Simulation summary

CoSi [P2<sub>1</sub>3], substitutional Ni on the Co site (Ni<sub>Co</sub>) / r2SCAN + defect scattering theory (remark: not checked against measurements; only the initial slope, as a whole at.% may add far less; may not be converged with the cell's size) / residual resistivity per atomic percent in the dilute limit 65.4 μΩ cm per at.%
vacancy-compensated La-doped Pca2₁ Hf<sub>0.5</sub>Zr<sub>0.5</sub>O<sub>2</sub>, La on 6.25% of cation sites and vacancies on 1.56% of O sites, on a (111) polar-phase template at -2% epitaxial strain, in its own energetically favored orientation, one Hf<sub>15</sub>Zr<sub>15</sub>La<sub>2</sub>O<sub>63</sub> quasirandom configuration / DFT-PBEsol (remark: not checked against measurements) / ΔE relative to the polar Pca2_1 film 0.0 meV per formula unit
gas-phase reaction AlH(CH3)Cl → Al(CH3)Cl + H / r2SCAN-D4//PBE0-D3(BJ) (remark: not checked against measurements) / reaction enthalpy Δ<sub>r</sub>H at T = 298 K 335.2 kJ mol⁻¹
Si-doped monoclinic HfO<sub>2</sub> (P21/c) with 6.25% of cation sites doped and uncompensated O vacancies on 3.12% of O sites, σ = 0, single SQS configuration, Hf<sub>30</sub>Si<sub>2</sub>O<sub>62</sub> / DFT-PBEsol (remark: not checked against measurements) / E − E_Pca2_1 -75.8 meV per formula unit
amorphous WO<sub>3</sub> slab with a surface OH density of 4.1 per nm², modeling the native oxide on tungsten, reaction O-H* + HfCpCl3 → O-Hf(C5H5)Cl2* + HCl (HfCpCl3 = trichloro(cyclopentadienyl)hafnium), lateral cell area: 1.46 nm² / HSE06-D3(BJ)//r2SCAN+rVV10 (remark: r2SCAN+rVV10 missed its lab check on barriers; a lower path may exist; one patch of a glass that a learned potential made) / activation energy from the adsorbed state 0.71 eV / energy of the transition state with respect to the separated reactants -0.63 eV
monoclinic HfO<sub>2</sub>, space group P21/c, doped with yttrium (6.25% of cation sites) and containing 1.56% compensating oxygen vacancies, on a (111) polar-phase template at +2% epitaxial strain, in its own energetically favored orientation, one Hf<sub>30</sub>Y<sub>2</sub>O<sub>63</sub> quasirandom configuration / DFT (LDA) (remark: not checked against measurements) / minimum pseudocubic lattice parameter 4.908 Å / pseudocubic lattice parameter b<sub>pc</sub>, with a<sub>pc</sub> ≤ b<sub>pc</sub> ≤ c<sub>pc</sub> 5.063 Å / longest pseudocubic lattice constant 5.273 Å
P-F bond rupture in [PH(O)<sub>2</sub>-F]⁻ by H<sub>3</sub>O⁺ attack (aqueous acid hydrolysis), extra explicit waters: 3, etchant: 1 M, mechanism: associative / ωB97M-V/C-PCM//B3LYP-D4 (remark: this method missed its lab check; probably too high, as the hydronium must stay beside the bond) / Gibbs free energy barrier at 25 °C (largest rise from the reactants or any preceding minimum) 82.8 kJ mol⁻¹ / log10 of the pseudo-first-order Eyring rate constant per bond in s⁻¹ at 25 °C and 1 mol/L etchant -1.7
Cu–W pair (neutral atoms, isolated), energies in the center-of-mass system, classical scattering by the repulsive branch of the lowest state identified / scalar-relativistic PBE0 (remark: not checked against measurements) / transport cross section at 100 eV 4.17 Å² / transport cross section at 300 eV 2.71 Å² / transport cross section at 1000 eV 1.58 Å² / transport cross section at 3000 eV 0.894 Å²
third transition state in the aqueous cleavage of the Al-O bond of Al(OH)2(H2O)-OSi(OH)3 (a cluster model of a silicate of Al) by HF, 3 further explicit waters, etchant at 1 mol/L, a path on which the metal first binds the new group; at this point: Al-O breaks / ωB97M-V/SMD//B3LYP-D4 / Wiberg bond order (WBO) of the aluminum–oxygen bond to the leaving group 0.15 / intrinsic atomic orbital (IAO) charge on the Al center 1.56 e / leaving O atom charge (IAO) -0.90 e
gas-phase dissociation SnF4(py)⁺ (in loosely held pieces) → SnF4⁺ + pyridine, py: pyridine / ωB97M-V//ωB97X-D3(BJ) (remark: not checked against measurements) / energy of dissociation at 0 K 5.13 eV
gaseous VCl3(OEt)⁻, triplet, anion of: trichloro(ethoxo)vanadium / ωB97X-D3(BJ) / V Hirshfeld charge 0.29 e / Hirshfeld partial charge on each chlorine atom -0.33 e / Hirshfeld group charge q(OEt) -0.29 e / V Hirshfeld spin population 1.81 / Hirshfeld N<sub>α</sub> − N<sub>β</sub> for each Cl atom 0.06 / spin population on the ethoxido ligand from Hirshfeld analysis 0.04
freestanding (010)-oriented ZrO<sub>2</sub> thin film 6 cation layers thick, cut from the ferroelectric orthorhombic Pca2_1 phase, polar axis along c, under -1.5% biaxial strain, clean surfaces / r2SCAN+rVV10 (remark: not checked against measurements) / polar displacement at the film center normalized to the bulk value (along the bulk polar direction) 106 % / in-plane polar displacement of cations relative to anions at the film centre (magnitude) 0.324 Å / absolute value of the out-of-plane polar displacement u<sub>OOP</sub> (cations relative to anions, slab centre) 0.000 Å
bimolecular gas-phase insertion step SiF<sub>2</sub> + GeCl<sub>4</sub> → GeCl<sub>3</sub>SiClF<sub>2</sub> / transition-state theory with Eckart tunneling on ωB97M-V//ωB97X-D3(BJ) (remark: this method missed its lab check on rates; may be far slower at low pressure) / high-pressure-limit log₁₀(reaction efficiency per collision) at 100 °C -12.9 / high-pressure-limit log₁₀(reaction efficiency per collision) at 200 °C -11.2 / high-pressure-limit log₁₀(reaction efficiency per collision) at 300 °C -10.1 / high-pressure-limit log₁₀(reaction efficiency per collision) at 400 °C -9.3
β-Ga2O3 [C2/m], vacancy of Ga, charge +2, spin 3/2, on the Ga site with 4 O at a mean 1.84 Å, about C1 symmetry, nucleus: Ga with 4 O at 1.83 to 1.87 Å, 6.17 Å from the atom with the most spin, mean of 2 alike / r2SCAN on HSE06 geometries (remark: a lower, rearranged state exists; the state is in doubt; the ground state is unsure; the isotropic part lacks core polarization; in a test radical the isotropic part was over 25% off the all-electron value) / A<sub>iso</sub>(⁶⁹Ga) -16.9 MHz / ⁶⁹Ga anisotropic hyperfine parameter b (A∥ = a + 2b) 0.41 MHz
wurtzite AlN with Sc on 33.3% of the cation sites, (0001) film at -1% biaxial strain, one quasi-random Al32Sc16N48 cell / DFT-r2SCAN (remark: not checked against measurements) / low-frequency dielectric constant for E ⊥ c, clamped cell 9.34 / ε<sub>33</sub>^S (static) 12.20
gas-phase reaction SnMe3(O2CH) → SnHMe3 + CO2 / PBE0-D3(BJ) / absolute value of the TS imaginary frequency 342 cm⁻¹ / R<sub>TS</sub>(C-H) for bond breaking 1.321 Å / R<sub>TS</sub>(Sn-O) for bond breaking 2.502 Å / r‡(Sn···H), forming 1.961 Å
OH-terminated amorphous SiO<sub>2</sub> (4.1 OH nm⁻²), reaction O-[C5H15N2Si]* + HfCl4 → O-HfCl3* + [C5H15N2Si]Cl at a full inhibitor layer of tris(dimethylamino)(methyl)silane (bound by SiMe(NMe2)3 + H* → SiC5H15N2* + C2H7N; 1.4 per nm²), lateral cell area: 1.45 nm² / r2SCAN+rVV10 (remark: not checked against measurements; one patch of a glass that a learned potential made; other bonds change too; the slab has a lower form) / ΔE, separated reactants → adsorbed products -0.93 eV / energy of the separated products relative to the separated reactants -0.22 eV
LaTe<sub>2</sub> [Pma2], DFT-r2SCAN optimised structure, b<sub>0</sub> < a<sub>0</sub> < c<sub>0</sub> / r2SCAN + Boltzmann transport with a constant mean free path (remark: this method missed its lab check; without dispersion, so weakly bound layers or chains may lie too far apart; its Fermi surface is small, so slight doping could change this greatly; so anisotropic that a polycrystal's value can lie far from the mean) / apparent carrier density 1/(e·abs(⟨R<sub>H</sub>⟩)) at 295 K 0.0141 ×10²² cm⁻³ / Hall mobility at 295 K normalized to a 1 nm mean free path 8.44 cm2/V·s
Zr-N bond-breaking reaction in wet etching of an oxidized zirconium nitride surface (modeled as the cluster Zr(OH)<sub>3</sub>-NH<sub>2</sub>) by aqueous HF, 1 M etchant, 3 more waters treated explicitly, bond from the metal to the incoming group forms first / PBE0-D3(BJ)/SMD//B3LYP-D4 (remark: this method missed its lab check; the change with temperature is unreliable; the metal has fewer neighbors than in many solids, so may react far more easily than its film; the metal may hold too few waters; ωB97M-V's barriers on metals are below measured ones) / log10 of the pseudo-first-order Eyring rate constant per bond in s⁻¹ at 80 °C and 1 mol/L etchant 6.2
SiH<sub>3</sub>Br adspecies on the Si termination of tetragonal WSi<sub>2</sub>(112) / r2SCAN+rVV10//rev-vdW-DF2 (remark: the same calculation in rev-vdW-DF2 missed its lab check on binding energies) / harmonic-oscillator adsorption free energy at 10 Pa, 200 °C 0.70 eV / harmonic-oscillator adsorption free energy at 10 Pa, 300 °C 0.92 eV / harmonic-oscillator adsorption free energy at 10 Pa, 400 °C 1.14 eV
gas-phase reaction e + OsO<sub>4</sub> → OsO<sub>3</sub> + O⁺ + 2e / PBE0-D3(BJ)//ωB97X-D3(BJ) (remark: not checked against measurements) / thermochemical threshold at 0 K 18.31 eV
NaCl-type AlN with 6.25% Zn and 2.08% W substitution on the cation sublattice, σ = 0, single SQS configuration, Al<sub>44</sub>Zn<sub>3</sub>WN<sub>48</sub> / DFT (LDA) (remark: the same calculation in r2SCAN+rVV10 missed its lab check) / ΔE relative to wurtzite 208.6 meV per formula unit
the gas-phase dissociation Cr(PF3)3 → Cr(PF3)2 + PF3 / PBE0-D3(BJ)//ωB97X-D3(BJ) (remark: not checked against measurements; a ground state's spin is unsure) / BDE at 0 K 1.17 eV
Sn<sub>3</sub>Pt<sub>2</sub> [P6<sub>3</sub>/mmc], r2SCAN-optimized geometry / LAK + Boltzmann transport with a constant relaxation time (remark: the same calculation in r2SCAN missed its lab check on Hall coefficients for a constant mean free path; so anisotropic that a polycrystal's value can lie far from the mean) / normal Hall coefficient at 295 K (low field along a, negative for n-type conduction) 2.94 ×10⁻¹⁰ m³/C / R<sub>H</sub> (ordinary, B → 0, B ∥ c, T = 295 K, negative if electron-like) 1.92 ×10⁻¹⁰ m³/C / ordinary ⟨R<sub>H</sub>⟩ (295 K, B → 0, orientation average) 2.60 ×10⁻¹⁰ m³/C